First-principles data

Calculations on *BH₃ → *BH₂ + *H on Mo(110) predosed with chlorine to 5.3 atoms nm⁻² (periodic surface cell of 1.12 square nanometres) with r2SCAN+rVV10//rev-vdW-DF2 (remark: the same calculation in rev-vdW-DF2 missed its lab check on clean surfaces' barriers; any barrier to entering the layer is left out) yield an apparent activation barrier, referenced to the gas-phase reactant of -2.27 eV.
Calculations on one Pd atom on defect-free freestanding single-layer 1H-WSe₂ with RPBE on r2SCAN+rVV10 geometries (remark: not checked against measurements) yield a permeation barrier across the sheet, referenced to the landing site of 4.12 eV.
With ωB97X-D3(BJ), we obtain for the TiI₄·HN(CH₃)₂ adduct preceding gas-phase protolysis to Ti(N(CH₃)₂)I3 and HI (spin multiplicity 1) an entropy with respect to the infinitely separated reactants (298 K, 1 bar) of -159.8 J/(mol K) and a sum of Hirshfeld atomic charges Σq over the fragment from reactant 1 of -0.19 e.
Calculations on wurtzite AlN with In on 8.33% of the cation sites ((0001) film at -3% biaxial strain, one quasi-random Al44In4N48 cell, lowest unconstrained path found for polarization reversal in 48 formula units) with LDA (remark: not checked against measurements) yield a ΔEsw (switching barrier) of 107.6 meV per formula unit.
With B2GP-PLYP-D3(BJ)//ωB97X-D3(BJ), we obtain for the Cu(OAc) + rearranged OAc⁺ + 2e⁻ channel in the electron ionization of gas-phase Cu(OAc)₂ (remark: not checked against measurements) a thermochemical threshold Eth(0 K) of 10.64 eV.
Calculations on magnesium at the Σ5 (210)[001] symmetric tilt grain boundary in fcc copper (solute replacing Cu at 2.6 Å from the GB plane, coverage of 1 atom per 0.86 nm²) with r2SCAN (remark: this method missed its lab check) yield a segregation energy from substitutional solution in bulk copper (negative when the solute is bound) of -0.08 eV.
Calculations on splitting of chemisorbed CH₂OH into adsorbed CHOH and a hydrogen adatom on Al-terminated θ-CuAl₂(001) with rev-vdW-DF2 (remark: this method missed its lab check) yield an activation energy (Ea) relative to the adsorbed reactant state of 1.50 eV.
Calculations on the reaction of SiH(NH₂)₂-NHSiH₃ (H-rich nitride or polysilazane model cluster) with liquid water to break the Si–N bond with the aid of H₃PO₄ (3 additional explicit H₂O, etchant at 1 mol L⁻¹, associative reaction path) with LC-ωPBE-D3(BJ)/SMD//B3LYP-D4 (remark: this method missed its lab check; the change with temperature is unreliable; probably overstates the barrier, as another protonated group would leave first; ωB97M-V's Si-N barriers are far below those from measured etch rates) yield a log10 of the reaction rate per bond in 1/s from the Eyring equation at 80 °C with 1 M etchant of 2.2 and a log10 of the reaction rate per bond in 1/s from the Eyring equation at 160 °C with 1 M etchant of 4.1.
Calculations on the gas-phase reaction SnH3(OiPr) → SnH3(OH) + propene with CCSD(T)//PBE0-D3(BJ) (remark: not checked against measurements) yield a HTS − H_reactants at 298 K, single step of 254.4 kJ/mol.
Calculations on the surface step AlH₂(N(CH₃)₂)* → AlH(N(CH₃)₂)* + H* on the Al/Ni-terminated NiAl(110) surface with RPBE//rev-vdW-DF2 yield an activation energy (Ea) relative to the adsorbed reactant state of 0.12 eV and an apparent activation barrier, referenced to the gas-phase reactant of -1.25 eV.
With r2SCAN+rVV10, we obtain for TiO₂ in its rutile form (P42/mnm film, (001) orientation, in-plane lattice interpolated 50% from unstrained toward IrO₂) (remark: not checked against measurements) an energy of the strained cell relative to the stress-free cell of 11.0 meV per formula unit, an average in-plane stress (tensile positive) of -4.9 GPa and a biaxial strain (positive = tensile) of -1.20 %.
With harmonic transition-state theory on rev-vdW-DF2, we obtain for the reaction Al(N(CH3)2)2(CH3)* → Al(N(CH3)2)(CH3)* + N(CH3)2* on Al-terminated Al3Ta(110) (remark: this method missed its lab check on barriers) a log10 k_fwd (s⁻¹) at 200 °C of 4.1, a log10 k_fwd (s⁻¹) at 300 °C of 5.6, a log10 k_fwd (s⁻¹) at 400 °C of 6.8, a log10 of the backward rate constant in site⁻¹ s⁻¹ at 300 °C and unit coverages of 6.6 and a log10 of the reactive sticking probability at 300 °C of 0.0.
Calculations on the reaction Co(CH2CCH2)(CO)3* → Co(CO)3* + CH2CCH2* on Co(0001) with harmonic transition-state theory on r2SCAN+rVV10//rev-vdW-DF2 (remark: the same calculation in rev-vdW-DF2 missed its lab check on barriers; its magnetic state may differ from rev-vdW-DF2's) yield a log10 k_fwd (s⁻¹) at 200 °C of 8.0, a log10 k_fwd (s⁻¹) at 300 °C of 8.9 and a log10 k_fwd (s⁻¹) at 400 °C of 9.6.
Calculations on the Al-terminated γ-TiAl(110) surface with adsorbed Al(CH₃CH(CH₂)CH₃)2Cl with rev-vdW-DF2 (remark: some starts fell apart, so it may be short-lived) yield an Al–Cl bond length in the adsorbate of 2.43 angstrom.
With r2SCAN ΔSCF on r2SCAN+rVV10 geometries, we obtain for a C atom (in C2H3O; bonded to O and C, and to Ru of the surface) of reacted MeCHO (split into C2H3O (on Ru) and H (on Ru)) on bare Ru(0001) slab (at a coverage of 0.99/nm²) (remark: not checked against measurements; other products may be lower) a core-level C 1s binding-energy shift (relative to C bonded to H, O and C in gaseous MeCHO, after adding the adsorbate-free surface's work function) of -3.82 eV, an initial-state part of the C 1s shift (relative to C bonded to H, O and C in gaseous MeCHO, after adding the adsorbate-free surface's work function) of 0.94 eV and a final-state (screening) part of the C 1s shift (relative to C bonded to H, O and C in gaseous MeCHO, after adding the adsorbate-free surface's work function) of -4.76 eV.
Calculations on the reaction Si-N + H2O → Si-OH + H-N of one molecule with one Si-N bond in a-Si₄O₅N₂ (mean from a sample of 3 typical bonds) with r2SCAN on r2SCAN+rVV10 geometries (remark: the same calculation in r2SCAN+rVV10 missed its lab check on reaction energies; a learned potential made the glass; at some sites the attacked bond doesn't fully break) yield a reaction energy relative to the gas-phase molecule and the pristine glass (negative = exothermic) of 0.67 eV.
Calculations on an N atom (in C9H24HfN3; bonded to 2 C and Hf, and to Ge of the surface; one of 2 alike) of the adsorbed product of the step Hf(NEtMe)4 → Hf(NEtMe)3* + NEtMe* on Ge(100)-p(2×2) (clean, buckled dimers) (at a coverage of 0.78/nm²) with r2SCAN ΔSCF on r2SCAN+rVV10 geometries (remark: not checked against measurements; the product may have lower forms) yield a N 1s CLS (reference: N bound to 2 C and 1 Hf in gas-phase TEMAHf) of 0.88 eV, an initial-state component of the N 1s XPS chemical shift relative to nitrogen bonded to 2 C and Hf in gaseous tetrakis(ethylmethylamido)hafnium of 2.78 eV and a final-state contribution to the N 1s core-level shift relative to N bonded to 2 C and Hf in gas-phase Hf(NEtMe)4 of -1.90 eV.
Calculations on interstitial O in amorphous InGaZnO₄ (cooling rate of 3 × 10¹² K/s) (at a site where it rests at charge 0 as a peroxide ion, with O bonded to Ga at 2.04 Å, Zn at 2.13 Å, In at 2.27 Å, and O bonded to In at 2.16 Å, In at 2.20 Å) with HSE06 (remark: a learned potential made the glass; not checked against measurements, and a related check on crystals missed; the RPA puts such levels lower in energy; one site in one model; includes a lasting rearrangement of the glass) yield a charge-state transition level (0/2-) under the CBM of 0.74 eV.
With transition-state theory with Eckart tunneling on PW6B95-D3(BJ)//ωB97X-D3(BJ), we obtain for the gas-phase addition of HI to MoO₂F₂ to form MoO(OH)F₂I (remark: not checked against measurements; may be far slower at low pressure) a decadic logarithm of the reaction rate constant in cm³ per molecule per second at 100 °C in the high-pressure limit of -21.2, a decadic logarithm of the reaction rate constant in cm³ per molecule per second at 200 °C in the high-pressure limit of -19.6, a decadic logarithm of the reaction rate constant in cm³ per molecule per second at 300 °C in the high-pressure limit of -18.5 and a decadic logarithm of the reaction rate constant in cm³ per molecule per second at 400 °C in the high-pressure limit of -17.7.
Calculations on the Li + Rh system (two neutral atoms in free space) (lowest electronic state found, relative to the separated-atom limit) with scalar-relativistic ωB97M-V (remark: not checked against measurements) yield a potential energy of interaction with the atoms 0.1 Å apart of 9136.3 eV, a potential energy of interaction with the atoms 0.125 Å apart of 6291.7 eV, a potential energy of interaction with the atoms 0.15 Å apart of 4553.5 eV, a potential energy of interaction with the atoms 0.2 Å apart of 2671.9 eV, a potential energy of interaction with the atoms 0.25 Å apart of 1733.6 eV and a potential energy of interaction with the atoms 0.3 Å apart of 1173.2 eV.
With one-shot HSE06 on r2SCAN+rVV10 orbitals and geometries, we obtain for an m-ZrO₂ (011) slab in vacuum (P21/c, 8 cation layers) (NH-for-O exchange at a coverage of 3 per 38 Å² on each surface) (remark: this method missed its lab check; sensitive to the arrangement of H; the k-mesh can miss a band edge) a mean bulk-based ionization potential (IP) of the top and bottom surfaces of 6.39 eV.
With HSE06 ΔSCF, we obtain for the mean line of the regular As atoms inside the In0.5Al0.5As in a stack of pseudomorphic In0.5Al0.5As on In0.5Ga0.5As(001) (remark: one small model of the interface; the alloy is an ordered stand-in; includes this model's interface dipole) an As 3d core-level shift with respect to the mean binding energy in the In₀.₅Ga₀.₅As interior of -0.04 eV.
Calculations on H2 adsorbed on amorphous Al₂O₃ (7.2 OH per nm²) with Ru(tmm)(CO)₃ chemisorbed as O-Ru(CO)₃(tmm·H)* via H transfer from O-H* to the tmm ligand (1.11 nm² periodic slab model) with transition-state theory on optB88-vdW//r2SCAN+rVV10 (remark: not checked against measurements; one patch of a glass that a learned potential made; the precursor's own reaction is doubtful; the slab has a lower form) yield an Arrhenius E_des for intact molecular desorption at 250 °C of 0.07 eV, a log10 of the molecular desorption rate constant in s⁻¹ at 150 °C of 12.3, a log10 of the molecular desorption rate constant in s⁻¹ at 250 °C of 12.4, a log10 of the molecular desorption rate constant in s⁻¹ at 350 °C of 12.5 and a log10 of the molecular desorption rate constant in s⁻¹ at 450 °C of 12.6.
Calculations on CHCHCHCC bound to the (001) face of β-Mo₂N terminated by both molybdenum and nitrogen with RPBE//rev-vdW-DF2 (remark: the same calculation in rev-vdW-DF2 missed its lab check) yield a formation energy relative to CH₄(g) and H₂(g) of 6.36 eV.